Calculated properties

crystal; symmetry; functional; result
BaSb2Se4; Cmcm, #63; r²SCAN+rVV10; "electron effective mass along a 0.15 mₑ; effective mass of electrons along the crystallographic b axis 0.19 mₑ; effective electron mass in the c direction 1.1 mₑ"
Zn3Si4O10(OH)2; P-1; r²SCAN+rVV10; "electron mass 9° off the a-axis 0.42 mₑ; me* at 12° from the (010) plane normal 0.43 mₑ; out-of-plane (⊥ ab) electron effective mass m* 0.53 mₑ"
K3S3Si; C2/m, #12; r²SCAN+rVV10; "effective mass of electrons along the crystallographic b axis 0.41 mₑ; electron m* at 6° relative to [10−1] 0.51 mₑ; electron m* at 10° relative to [101] 3.1 mₑ"
K3CeHo2S6; C2/m; r²SCAN+rVV10; "effective mass of electrons along the crystallographic b axis 0.72 mₑ; electron mass 8° off the a-axis 0.73 mₑ; effective mass of electrons at an angle of 8° to the normal of the ab plane 0.78 mₑ"
ClF4Na5; C2/m, #12; r2SCAN; "electron mass 2° off the a-axis 0.51 mₑ; effective mass of electrons at an angle of 2° to the normal of the ab plane 0.55 mₑ; effective mass of electrons along the crystallographic b axis 0.58 mₑ"
BeHgTe2; P-4m2, #115; r²SCAN+rVV10; "conduction-band effective mass parallel to the ab plane 0.35 mₑ; effective electron mass in the c direction 0.16 mₑ"
Br6Na2SnTl; R3, #146; r²SCAN+rVV10; "conduction-band effective mass parallel to the ab plane 7.3 mₑ; effective electron mass in the c direction 12 mₑ"
AlNNd2O3; I4mm, #107; r2SCAN; "conduction-band effective mass parallel to the ab plane 0.30 mₑ; effective electron mass in the c direction 0.57 mₑ"
AlO8Te2V; P2_1/c, #14; r²SCAN+rVV10; "electron effective mass along a 1.5 mₑ; effective mass of electrons along the crystallographic b axis 3.1 mₑ"
K3Na2AuP2; P63/mmc; r²SCAN+rVV10; "conduction-band effective mass parallel to the ab plane 0.34 mₑ; effective electron mass in the c direction 0.27 mₑ"
C11H10AuCl4N; P-1, #2; r²SCAN+rVV10; "electron effective mass along a 0.33 mₑ; me* at 2° from the (010) plane normal 18 mₑ"
Th(SeO3)(SeO4); P21/c; r2SCAN; "effective mass of electrons at an angle of 5° to the normal of the ab plane 3.0 mₑ; effective mass of electrons along the crystallographic b axis 4.9 mₑ; electron mass 5° off the a-axis 8.9 mₑ"
H3ISi; P2_1/c, #14; r²SCAN+rVV10; "effective mass of electrons along the crystallographic b axis 0.53 mₑ; electron m* at 25° relative to [101] 0.71 mₑ; electron m* at 20° relative to [10−1] 2.0 mₑ"
Fr2LiPS4; Fddd, #70; r²SCAN+rVV10; "effective mass of electrons along the crystallographic b axis 0.70 mₑ; electron effective mass along a 0.88 mₑ; effective electron mass in the c direction 1.5 mₑ"
CrMoS2Se2; P-6m2, #187; r²SCAN+rVV10; "conduction-band effective mass parallel to the ab plane 1.1 mₑ; effective electron mass in the c direction 11 mₑ"
FeSe3U; Cmcm, #63; r2SCAN; "effective mass of electrons along the crystallographic b axis 8.1 mₑ; electron effective mass along a 10 mₑ; effective electron mass in the c direction 11 mₑ"
defect stannite Ga2Se4Zn; I-42m, #121; r2SCAN; "conduction-band effective mass parallel to the ab plane 0.16 mₑ; effective electron mass in the c direction 0.19 mₑ"
BiBrS; Pnma, #62; r²SCAN+rVV10; "effective mass of electrons along the crystallographic b axis 0.30 mₑ; electron effective mass along a 0.99 mₑ; effective electron mass in the c direction 1.8 mₑ"
C30H34O2; P-1, #2; r²SCAN+rVV10; "electron m* at 18° relative to [11−1] 7.4 mₑ; electron m* at 7° relative to [1−11] 22 mₑ"
C2O6PbRb2; R-3m, #166; r2SCAN; "conduction-band effective mass parallel to the ab plane 0.55 mₑ; effective electron mass in the c direction 1.3 mₑ"
Ba3Si2B6O16; P-1; r2SCAN; "effective mass of electrons at an angle of 33° to the normal of the ab plane 0.52 mₑ; electron mass 33° off the a-axis 0.67 mₑ; electron effective mass at 9° from the b axis 0.79 mₑ"
Cs2MnP4O12; P21/c; r²SCAN+U; "electron mass 11° off the a-axis 0.48 mₑ; effective mass of electrons at an angle of 11° to the normal of the ab plane 0.51 mₑ; effective mass of electrons along the crystallographic b axis 0.52 mₑ"
Ca2Ga2O5; Ima2; r2SCAN; "electron effective mass along a 0.32 mₑ; effective electron mass in the c direction 0.34 mₑ; effective mass of electrons along the crystallographic b axis 0.36 mₑ"
Br3Yb; C2/m, #12; r²SCAN+rVV10; "effective mass of electrons at an angle of 12° to the normal of the ab plane 5.4 mₑ; effective mass of electrons along the crystallographic b axis 17 mₑ; electron mass 12° off the a-axis 20 mₑ"